Calculated properties

According to r²SCAN, Ga2Zn2ZrHf (space group P-3m1, trigonal) has an electrons per atom (filled shells, Hf 5d) of 3.4, a band centre from the Fermi level (filled shells, Hf 5d) of -2.44 eV, an electrons per atom (filled shells, Zr 4d) of 3.3, a band centre from the Fermi level (filled shells, Zr 4d) of -2.15 eV, an electrons per atom (filled shells, Zn 3d) of 9.9 and a band centre from the Fermi level (filled shells, Zn 3d) of -7.80 eV.
At the r²SCAN level, Pt5Mn (space group P-62m, hexagonal) shows a largest spin moment within a sphere of 4.11 μB.